Computed values

Within DFT (r2SCAN), a (001)-oriented cubic ZrN surface (20.5 Å thick film) is found to have a mean distance to the nearest neighbour of 2.256 Å, a distance between the film's outermost nuclei of 18.44 Å and a shortest distance between two atoms of 2.147 Å. Within rVV10, a sheet of HfVS2Se2 in C2/m (2 layers) is found to have a mean distance to the nearest neighbour of 2.492 Å, a height between the outermost atoms of 9.151 Å and a mean spacing of the layers of 5.966 Å. The (110) surface of KSrBr3 in Cmcm (12.6 Å film) was studied in hybrid DFT (HSE06), where its mean distance to the nearest neighbour equals 3.038 Å, its distance between the film's outermost nuclei equals 11.32 Å and its shortest distance between two atoms equals 2.921 Å. a (11-20)-oriented Sc2N surface in #166 (9.6 Å thick film) was studied in DFT (r2SCAN), where its mean distance to the nearest neighbour equals 2.126 Å, its distance between the film's outermost nuclei equals 8.154 Å and its shortest distance between two atoms equals 2.008 Å. Within DFT (r2SCAN), a (100)-oriented IrLa3 surface in #62 (7.3 Å thick film) is found to have a mean distance to the nearest neighbour of 2.793 Å, a distance between the film's outermost nuclei of 6.598 Å and a shortest distance between two atoms of 2.575 Å. a (11-20)-oriented AcNaTe2 surface in #166 (4.7 Å thick film) was studied in hybrid DFT (HSE06), where its mean distance to the nearest neighbour equals 3.083 Å, its distance between the film's outermost nuclei equals 2.638 Å and its shortest distance between two atoms equals 3.065 Å. The (010) surface of MgHgZnS3 in Imm2 (8.0 Å film) was studied in hybrid DFT (HSE06), where its mean distance to the nearest neighbour equals 2.370 Å, its distance between the film's outermost nuclei equals 6.362 Å and its shortest distance between two atoms equals 2.288 Å. Within DFT (PBEsol), the (11-20) surface of Mn4AlC2As in P-6m2 (7.3 Å film) is found to have a mean distance to the nearest neighbour of 2.051 Å, a distance between the film's outermost nuclei of 6.675 Å and a shortest distance between two atoms of 1.840 Å.